CdGePAs [R3m] by DFT-PBEsol → average DOS within approximately ±0.2 eV of the Fermi level 0.197 states/eV per atom, ⟨vF⟩ 3.777 10⁵ m/s, shear modulus (VRH average) 21.37 GPa, isotropic Young's modulus in the Voigt–Reuss–Hill (VRH) scheme 57.41 GPa, single-crystal elastic constant C11 91.13 GPa, single-crystal elastic constant C12 58.08 GPa
Ti2MoAlC2 [P6_3mc] by PET-OMat-S (machine-learned potential) → E_f -0.67 eV atom⁻¹
Pb3Sn2SeTe4 [I4mm] by PET-OMAD-S (machine-learned potential) → V/N 31.5 Å³/atom
Hf2TaN [Cmmm], constrained to the Hf2ZrN lattice by LDA (VWN) → average DOS within approximately ±0.2 eV of the Fermi level 0.510 states/eV per atom
In2S3 [C2/m], +3% biaxial strain in the (001) plane by AM05 → calculated smallest valence-to-conduction band gap at the same k-point 1.009 eV; vs experiment: unstrained In2S3 (β, tetragonal, spinel type, I41/amd): smallest direct gap = 2.03 eV
SrAuCuGe2 [I-4m2], +2.25% biaxial strain in the (001) plane by DFT-PBEsol → relative change in the (001) interplanar spacing -1.844 %
Ta2TiNi [P4mm] by DFT-r2SCAN → E_f -0.10 eV atom⁻¹
Cs2KAc3Te6 [C2/m] by DFT-r2SCAN → V/N 45.4 Å³/atom